First-principles data

crystal  symmetry  system  observed  functional  remark  result
Mg2SnSiO6  R3  -1.5% uniaxial strain along [0001]  -  MACE-MPA-0 (machine-learned potential)  -  E(ε) − E(0) 1.761 meV per atom; stress along the uniaxial loading direction (positive for tension) -3.690 GPa
TiPb2TaO6  Pmm2  -  -  DFT-PBE  -  DOS within ~0.2 eV of EF 0.315 states/eV per atom
CoAg  R-3m  -  -  DFT-PBE  -  net spin moment 0.87 μ_B/atom
B2 RuAl  Pm-3m  -  bulk modulus 208 GPa  DFT-PBEsol  -  bulk modulus B0 221 GPa
La2ScInO6  P21/c  +2.4% biaxial strain in the (001) plane, other dimensions held  -  DFT-PBEsol  doubtful  E(ε) − E(0) 17.48 meV per atom
Fe3Co  Cmmm  +1.5% uniaxial strain along [010]  -  DFT-PBE  -  d_max from Fe to its first coordination shell 2.483 Å; mean strain normal to the load axis -0.374 %
Pt  Fm-3m  -0.5% biaxial strain in the (001) plane  -  WC  -  DOS within ~0.2 eV of EF 1.872 states/eV per atom; ⟨vF⟩ 4.090 10⁵ m/s
LaB2  P6/mmm  +1.5% biaxial strain in the (11-20) plane  -  DFT-PBEsol  -  lowest q = 0 optical phonon frequency ν_opt (minus sign if imaginary) 276.2 cm^-1